DFT results

We ran PBE on Mn2PAs in P-6m2, #187 and found that its formation energy is -0.35 eV/atom.
We ran PBE+U on Zn4InMnO7 in P6_3/mmc, #194 and found that its formation energy is -1.86 eV/atom.
When BiNbTe4 in P2_1/m, #11 is calculated with PBEsol, the formation energy is -0.19 eV/atom.
When WHfV2O8 in Cmmm, #65 (spins ferromagnetic) is calculated with vdW-DF (remark: doubtful: it includes the strain energy of another functional's geometry), the formation energy is -2.69 eV/atom.